First-principles data

GAM run on ordered BeCd0.5Zn0.5Se2 (space group P3m1) (remark: doubtful) finished: mean electronic relative permittivity = 6.487, long-wavelength refractive index (mean over directions) = 2.547
GGA-PBEsol run on ordered NaCaAs0.75P0.25 (space group P-43m) finished: mean electronic relative permittivity = 6.432, long-wavelength refractive index (mean over directions) = 2.536, birefringence (extraordinary less ordinary index) = 0.000